Calculated properties

Within RPBE//rev-vdW-DF2, CHCHCHCHCCHC(ads) → CHCCHCHCCHC(ads) + H(ads) on the Ru(101̄1) surface (remark: close to its periodic image, so may depend on the cell's size) is found to have an E_TS − E_IS, with the adsorbed reactant as initial state of 0.40 eV. the C₆H₆* → c-[CCHCHCHCHCH]* + H* step on the Mo(110) slab was studied in RPBE//rev-vdW-DF2, where its E_TS − E_IS, with the adsorbed reactant as initial state equals 0.91 eV and its apparent activation barrier, referenced to the gas-phase reactant equals -0.03 eV. CH₃C(O)CHCHCHCH(ads) → CH₃C(O)CHCCHCH(ads) + H(ads) on the Ir(111) surface was studied in rev-vdW-DF2 (remark: this method missed its lab check), where its E_TS − E_IS, with the adsorbed reactant as initial state equals 0.46 eV. the surface step CHCHC(ads) → C₂H₂(ads) + C(ads) on C54-phase TiSi₂(111) with Si termination was studied in RPBE//rev-vdW-DF2 (remark: the saddle has no imaginary mode on a rigid slab), where its E_TS − E_IS, with the adsorbed reactant as initial state equals 1.23 eV. CNH* → CN* + H* on the Si-terminated (101̄1) surface of hexagonal MoSi₂ was studied in r2SCAN+rVV10//rev-vdW-DF2 (remark: the same calculation in rev-vdW-DF2 missed its lab check), where its E_TS − E_IS, with the adsorbed reactant as initial state equals 1.31 eV. Within RPBE//rev-vdW-DF2, Rh(CH₂CHCH)_ads → Rh_ads + CH₂CHCH_ads on rhodium (111) is found to have an E_TS − E_IS, with the adsorbed reactant as initial state of 0.63 eV.